compound, space group, case, functional, remark, result, measured
CuSr2O2ClI(100) surface, "I4mm, no. 107", 5.9 Å thick layer, HISS, -, calculated bandgap energy 0.00 eV, -
V5Se3S, Cm, -, MACE-MPA-0 (machine-learned potential), -, highest zone-center phonon frequency of the computed cell 264.2 cm-1; ΔE_mix vs. I4/m V5Se4 and I4/m V5S4 7.528 meV/atom, -
Ga5AlIn2P6Sb2, "Pm, no. 6", -, PET-OMAD-S (machine-learned potential), -, longitudinal sound velocity v_l (polycrystalline) 4.869 km/s; polycrystalline transverse sound velocity 2.665 km/s; elastic Debye temperature θ_D 309.0 K, -
CrVO4-type InPO4, Cmcm, -, SCAN+rVV10, -, calculated largest energy gap near the Fermi level 3.189 eV; calculated E_LUMO − E_HOMO 3.189 eV, band gap 4.5 eV (orthorhombic)
Ti2Al4Mg2SO11, "P1, no. 1", near configuration, PBEsol, "doubtful: the cells may differ in a second way, such as a distortion that only some of them made, so their differences needn't come from the stated change", calculated largest energy gap near the Fermi level 1.875 eV; calculated E_LUMO − E_HOMO 1.875 eV, -
V4C3, R-3m, "(11-20) surface, 5.8 Å film", HSE06, -, work function 3.86 eV, -
Zr4Hf2Sc(10-11) surface, "R-3m, no. 166", 8.2 Å thick layer, r2SCAN+SOC, -, average DOS within approximately ±0.2 eV of the Fermi level 1.432 states/eV per atom, -
GaZnFe4(110) surface, "C2/m, no. 12", 10.5 Å thick layer, BEEF-vdW, -, average DOS within approximately ±0.2 eV of the Fermi level 0.679 states/eV per atom; spin polarisation of the electronic states near the Fermi level -35.64 %; largest atomic spin magnetic moment 2.675 μ_B, -
Au2AgZn, R-3m, "(11-20) surface, 7.2 Å film", r2SCAN, -, surface energy γ 1.04 J m⁻², -
Be2LiNaP2(11-20) surface, "P-3m1, no. 164", 9.1 Å thick layer, HSE06, -, conduction band minimum below the vacuum level 2.93 eV, -
Bi3GaAl2Cd3Te3, "Cm, no. 8", -, r2SCAN+SOC, -, calculated bandgap energy 0.00 eV, -
Na2KSb(110) surface, "Fm-3m, no. 225", 13.6 Å thick layer, r2SCAN, -, conduction band minimum below the vacuum level 2.48 eV, "Na2KSb (cubic, Fm-3m): electron affinity 1 eV (p-type)"
BeZnSe2, Pmc21, "(010) surface, 13.2 Å film", HSE06, -, conduction band minimum below the vacuum level 2.80 eV, -
MoFr2OCl5(100) surface, "I4mm, no. 107", 3.6 Å thick layer, HSEsol, -, net magnetic moment μ 0.11 μB per atom, -
TiZr4N5(110) surface, "I4/m, no. 87", 15.1 Å thick layer, HSE06, -, work function 2.10 eV, -
Au3Cu, Pm-3m, "Rh substituting for Au, 1 in 24", r2SCAN, doubtful, substitutional energy 0.10 eV, -
Hf2CrN3, I4/mmm, -, PBEsol, -, elastic tensor component C13 122.2 GPa; elastic tensor component C33 507.0 GPa; elastic tensor component C44 115.4 GPa; largest atomic spin magnetic moment 2.294 μ_B; Poisson's ratio (Voigt–Reuss–Hill average) 0.248; longitudinal sound velocity v_l (polycrystalline) 6.204 km/s, -
RbCl2F(110) surface, "P4/mmm, no. 123", 16.8 Å thick layer, r2SCAN+rVV10, -, surface energy γ 0.17 J m⁻², -
Ca2SiTe4, "Cmmm, no. 65", -, HSE06, -, calculated bandgap energy 0.00 eV, -
Sn3Ge4(100) surface, "C2/m, no. 12", 14.1 Å thick hydrogen-passivated film, PBEsol, -, average DOS within approximately ±0.2 eV of the Fermi level 0.021 states/eV per atom; surface energy referenced to the bulk and molecular H2 0.409 J m⁻², -
HgCd7S4Se4, "P1, no. 1", "V_Cd (q = 0) center (site 3 of 7), 32-site supercell, all Δμ = 0 relative to the elemental phases", r2SCAN+D4+SOC, doubtful: it includes the strain energy of another functional's geometry, energy of formation 4.15 eV, -
C15 Cr2Ta, -, "Mn_Ta center, substitution level 1/8", LAK, doubtful: it includes the strain energy of another functional's geometry, substitutional energy 0.88 eV, -
ZnPt3Ca2Si4, "P-4m2, no. 115", "Si_i (q = 0) center, periodic cell with 40 atoms", r2SCAN, -, greatest distance moved by any host atom 2.233 angstrom, -
Zn2CoFeHf8, "I4/mmm, no. 139", -, r2SCAN, -, average DOS within approximately ±0.4 eV of the Fermi level 0.680 states/eV per atom; spin polarisation of the electronic states near the Fermi level -11.70 %; Voigt–Reuss–Hill shear modulus 63.56 GPa; VRH-averaged elastic modulus E 162.8 GPa; largest atomic spin magnetic moment 1.312 μ_B; Poisson's ratio (Voigt–Reuss–Hill average) 0.281, -